Simulation summary

LaLi2AtO6 (R-3) by DFT-r2SCAN -> DOS effective mass md* of the conduction band 3.0 m₀, effective density of states at the conduction band edge at 300 K 1.3e+20 per cm³, ΔE to next CB 3.68 eV, mh 2.9 m₀, valence-band density-of-states effective mass 11 m₀, hole effective density of states (Nv) at 300 K 9e+20 per cm³
Pu3TlCs2O12 (C2/m) by DFT-r2SCAN -> DOS effective mass md* of the conduction band 5.5 m₀, effective density of states at the conduction band edge at 300 K 3.2e+20 per cm³, ΔE to next CB (same spin) 0.03 eV, spin splitting between the conduction band edges 0.37 eV, mh 3.1 m₀, valence-band density-of-states effective mass 2.2 m₀